First-principles data

r²SCAN gives the (001) surface of Mg3Zn5Pt4O16 in P2 a surface energy of 1.59 J/m2. r2SCAN+rVV10 predicts that the cubic RuTiTe(100) surface in F-43m, No. 216 has a surface energy of 1.86 J/m2. r2SCAN+rVV10 gives the w-boron arsenide(10-10) surface a surface energy of 1.46 J/m2. r²SCAN gives the triclinic Ru2Hf2La3CaO12(110) surface in P1, No. 1 a surface energy of 1.41 J/m2. r²SCAN predicts that the trigonal Al2Zn(10-12) surface in P-3m1, No. 164 has a surface energy of 0.80 J/m2. r²SCAN predicts that the hexagonal GaIn2N3(11-20) surface in P6_1, No. 169 has a surface energy of 1.53 J/m2. r2SCAN+rVV10 predicts that the trigonal Ga3BSe6(10-13) surface in P31m, No. 157 has a surface energy of 0.31 J/m2. r²SCAN gives the hexagonal CuBaSi(10-13) surface in P6_3/mmc, No. 194 a surface energy of 0.64 J/m2. r²SCAN predicts that the (21-31) surface of Ba4Ag3Si20 in R3c has a surface energy of 0.87 J/m2. r²SCAN gives the tetragonal In5Ru8Hf5(132) surface in I4/m, No. 87 a surface energy of 1.83 J/m2. r²SCAN gives the tetragonal Ti3Sr4GeO12(100) surface in P4/mnc, No. 128 a surface energy of 1.24 J/m2. r2SCAN+rVV10 predicts that the tetragonal Cd2TeS(112) surface in P-4m2, No. 115 has a surface energy of 0.40 J/m2. r²SCAN predicts that the (100) surface of orthorhombic ZnGeN2 in Pna21 has a surface energy of 1.83 J/m2. r2SCAN+rVV10 predicts that the (0001) surface of LiMg2AsI2 in P-3m1 has a surface energy of 0.32 J/m2. r²SCAN predicts that the tetragonal Bi3Ca2Sr2K3F20(114) surface in I4_1/amd, No. 141 has a surface energy of 0.44 J/m2. r²SCAN predicts that the triclinic Sn7HfAlGa15O40(010) surface in P1, No. 1 (remark: may be polar) has a surface energy of 1.13 J/m2.